Calculations on HfRhPtIn (space group F-43m) with DFT (r2SCAN) yield a mean Bader effective charge QB of Hf of 1.83 e, a mean Bader effective charge QB of Rh of -0.98 e, a mean Bader effective charge QB of Pt of -1.43 e and a mean Bader effective charge QB of In of 0.59 e.